compound	system	method	remark	atomic-sphere magnetic moment of the OH group at t = 77.11 fs [μ_B]	atomic-sphere magnetic moment of the OH group at t = 98.53 fs [μ_B]
rearranged form of amorphous HfO2 with F, then modified (added HF: 3.3 per nm²)	recoil ejection of OH from the surface, recoil: 8.114 eV to whole OH, direction: outward normal, O-Hf bonds to surface: 3, depth of group's O below highest atom: 3.07 Å, cell: 1.19 nm², temperature: 0 K, one trajectory	r2SCAN molecular dynamics	a learned potential made the glass	0.63	0.64